Computed values

Task: estimate the LAK on r²SCAN geometries result for SnO₂ (tetragonal, P42/mnm) with 2.08% Zr occupancy of the Sn site (5.7×10²⁰ cm⁻³) (periodic dopants in charge state q = 0, undoped lattice parameters from r2SCAN, w/o SOC) (remark: not checked against measurements).
Answer: mean energy of the lowest Zr d level in the conduction band (above the valence band edge) 4.64 eV, bottom of the lowest Zr d level in the conduction band (above the valence band edge) 4.55 eV, top of the lowest Zr d level in the conduction band (above the valence band edge) 4.79 eV, filling of the lowest Zr d level in the conduction band 0.0 % and share on Zr of the lowest Zr d level in the conduction band 51 %